Computed values

B2 CoFe (space group Pm-3m), +2.4% biaxial strain in the (110) plane, other dimensions held / HISS / density of states within about 0.2 eV of the Fermi level: 0.128 states/eV per atom / spin polarisation near the Fermi level: 78.30 % / largest spin moment on one atom: 3.441 μB / energy relative to the unstrained cell: 17.63 meV/atom / mean in-plane stress, positive in tension: 9.441 GPa; vs experiment: unstrained CoFe (Pm-3m): ordered moment 2.9 μB (for Fe, ordered alloy, neutron diffraction and magnetometer)